{"compound": "Fr2KBr3", "space_group": "P-3m1", "method": "r²SCAN", "static dielectric constant ε_0": 5.4}